{"compound": "PtNiCu", "space_group": "P3m1", "method": "EAM (force field)", "shear modulus (Hill average) [GPa]": 51.23, "Young's modulus (Hill average) [GPa]": 139.3, "elastic constant C11 [GPa]": 259.5, "elastic constant C12 [GPa]": 139.7, "elastic constant C13 [GPa]": 109.5, "elastic constant C33 [GPa]": 251.1}
{"compound": "FeCuNi2", "space_group": "P2/m, monoclinic", "method": "SevenNet-0 (machine-learned potential)", "shear modulus (Hill average) [GPa]": 59.81, "Young's modulus (Hill average) [GPa]": 161.1, "highest zone-centre vibration of the computed cell [cm⁻¹]": 279.3, "Poisson's ratio (Hill average)": 0.347, "longitudinal speed of sound in a polycrystal [km/s]": 5.399, "transverse speed of sound in a polycrystal [km/s]": 2.613}
{"compound": "NbW2CrAs2", "space_group": "P4mm", "method": "PET-OMat-S (machine-learned potential)", "shear modulus (Hill average) [GPa]": 100.9, "Young's modulus (Hill average) [GPa]": 249.2, "elastic constant C11 [GPa]": 314.3, "elastic constant C12 [GPa]": 142.8, "elastic constant C13 [GPa]": 67.53, "elastic constant C33 [GPa]": 251.6}
{"compound": "BaSrNbTiO6", "space_group": "P4mm, tetragonal", "system": "1/1 SL", "method": "SevenNet-0 (machine-learned potential)", "shear modulus (Hill average) [GPa]": 77.85, "Young's modulus (Hill average) [GPa]": 200.8, "highest zone-centre vibration of the computed cell [cm⁻¹]": 539.9}
{"compound": "ordered Zr0.5Ti0.5Cl4", "space_group": "P2, monoclinic", "system": "1/1 SL", "method": "MACE-MPA-0+D3(BJ) (machine-learned potential)", "shear modulus (Hill average) [GPa]": 7.64, "Young's modulus (Hill average) [GPa]": 19.57, "highest zone-centre vibration of the computed cell [cm⁻¹]": 430.3, "Poisson's ratio (Hill average)": 0.280}
{"compound": "HfCoNi", "space_group": "P-4m2", "system": "2 + 2 superlattice", "method": "PET-OMat-S (machine-learned potential)", "shear modulus (Hill average) [GPa]": 72.01, "Young's modulus (Hill average) [GPa]": 189.3, "Poisson's ratio (Hill average)": 0.314, "longitudinal speed of sound in a polycrystal [km/s]": 4.695, "transverse speed of sound in a polycrystal [km/s]": 2.444, "elastic Debye temperature [K]": 341.1}
{"compound": "ordered YTa0.5Nb0.5O4", "space_group": "P2, monoclinic", "system": "1/1 SL", "method": "MACE-MPA-0 (machine-learned potential)", "shear modulus (Hill average) [GPa]": 61.56, "Young's modulus (Hill average) [GPa]": 160.8, "highest zone-centre vibration of the computed cell [cm⁻¹]": 766.2, "Poisson's ratio (Hill average)": 0.306, "longitudinal speed of sound in a polycrystal [km/s]": 5.907, "transverse speed of sound in a polycrystal [km/s]": 3.124}
{"compound": "TaNbTiCN2", "space_group": "Pm", "system": "1 + 1 superlattice", "method": "PET-OMAD-S (machine-learned potential)", "shear modulus (Hill average) [GPa]": 136.0, "Young's modulus (Hill average) [GPa]": 346.1, "highest zone-centre vibration of the computed cell [cm⁻¹]": 761.7, "Poisson's ratio (Hill average)": 0.273, "longitudinal speed of sound in a polycrystal [km/s]": 6.944, "transverse speed of sound in a polycrystal [km/s]": 3.884}
{"compound": "ordered LaPtSi0.5Ge0.5", "space_group": "Imm2, orthorhombic", "system": "1/1 SL", "method": "PET-OMat-S (machine-learned potential)", "shear modulus (Hill average) [GPa]": 22.42, "Young's modulus (Hill average) [GPa]": 62.53, "highest zone-centre vibration of the computed cell [cm⁻¹]": 331.1, "Poisson's ratio (Hill average)": 0.394, "longitudinal speed of sound in a polycrystal [km/s]": 3.720, "transverse speed of sound in a polycrystal [km/s]": 1.553}
{"compound": "ordered MnAlSi0.5Ge0.5", "space_group": "P4/nmm, tetragonal", "system": "2/2 SL", "method": "SevenNet-0 (machine-learned potential)", "shear modulus (Hill average) [GPa]": 21.57, "Young's modulus (Hill average) [GPa]": 60.94, "elastic constant C11 [GPa]": 146.3, "elastic constant C12 [GPa]": 76.08, "elastic constant C13 [GPa]": 107.3, "elastic constant C33 [GPa]": 221.5}
{"compound": "CoCuIn", "space_group": "P3m1, trigonal", "method": "SevenNet-0 (machine-learned potential)", "shear modulus (Hill average) [GPa]": 40.24, "Young's modulus (Hill average) [GPa]": 110.0, "elastic constant C11 [GPa]": 232.1, "elastic constant C12 [GPa]": 163.5, "elastic constant C13 [GPa]": 76.17, "elastic constant C33 [GPa]": 186.3}
{"compound": "ordered Hf0.5Zr0.5PdSn", "space_group": "P-4m2, tetragonal", "system": "1/1 SL", "method": "PET-OMat-S (machine-learned potential)", "shear modulus (Hill average) [GPa]": 55.01, "Young's modulus (Hill average) [GPa]": 142.7, "Poisson's ratio (Hill average)": 0.297, "longitudinal speed of sound in a polycrystal [km/s]": 4.545, "transverse speed of sound in a polycrystal [km/s]": 2.441, "elastic Debye temperature [K]": 291.4}
{"compound": "ordered Rb0.5K0.5Cl", "space_group": "P4/mmm, tetragonal", "system": "1/1 SL", "method": "PET-OMAD-S (machine-learned potential)", "shear modulus (Hill average) [GPa]": 10.88, "Young's modulus (Hill average) [GPa]": 27.72, "Poisson's ratio (Hill average)": 0.274, "longitudinal speed of sound in a polycrystal [km/s]": 3.457, "transverse speed of sound in a polycrystal [km/s]": 1.928, "elastic Debye temperature [K]": 211.2, "lab value": "Rb0.5K0.5Cl (alloy, rock salt, Fm-3m): shear modulus 8.34 GPa (300 K, Hill average from single-crystal constants, resonance), Poisson's ratio 0.288 (300 K, Hill average from single-crystal constants, resonance), longitudinal speed of sound 3.393 km/s (300 K, Hill average from single-crystal constants, resonance), transverse speed of sound 1.851 km/s (300 K, Hill average from single-crystal constants, resonance), Debye temperature 191 K (300 K, from elastic constants, Hill average from single-crystal constants, resonance)"}
{"compound": "ordered GeS0.5Se0.5", "space_group": "Cm, monoclinic", "method": "PET-MAD-S 1.6 (machine-learned potential)", "remark": "doubtful: it relaxed to a cell whose proportions differ from the given one's by over 8%", "shear modulus (Hill average) [GPa]": 19.51, "Young's modulus (Hill average) [GPa]": 47.48, "highest zone-centre vibration of the computed cell [cm⁻¹]": 241.7, "Poisson's ratio (Hill average)": 0.217, "longitudinal speed of sound in a polycrystal [km/s]": 3.377, "transverse speed of sound in a polycrystal [km/s]": 2.030}
{"compound": "ordered In0.5Al0.25Ga0.25Sb0.5As0.5", "space_group": "Pm, monoclinic", "system": "1/1 SL", "method": "PET-OMAD-S (machine-learned potential)", "shear modulus (Hill average) [GPa]": 25.06, "Young's modulus (Hill average) [GPa]": 64.66}
{"compound": "ordered Ba0.5Ca0.5Al2PbSi", "space_group": "P3m1, trigonal", "system": "1/1 SL", "method": "MACE-MPA-0 (machine-learned potential)", "shear modulus (Hill average) [GPa]": 13.93, "Young's modulus (Hill average) [GPa]": 37.69, "elastic constant C11 [GPa]": 64.83, "elastic constant C12 [GPa]": 26.33, "elastic constant C13 [GPa]": 34.74, "elastic constant C33 [GPa]": 64.25}